DFT results

Formula	Space group	Method	Remark	Energy of mixing from PtS and PtSe in the Fm-3m structure [meV/atom]
Pt4Se3S	#221	SevenNet-l3i5 (machine-learned potential)	doubtful: the cell and its end members may not have kept one structure	9.029
Pt4SeS3	#221	BEEF-vdW	doubtful: the cell and its end members may not have kept one structure	25.67